Simulation summary

- monoclinic Nb₂AsP (#7), biaxial ε∥ = +1.5%, (001) plane: GGA-PBEsol ΔE vs. the undeformed cell 7.125 meV per atom, average in-plane stress (tensile positive) 4.925 GPa
- CaGdPt2B2 (Pmc21): PBE+U cell parameter a 4.372 angstrom, unit cell dimension b 7.271 angstrom, lattice parameter c 6.549 angstrom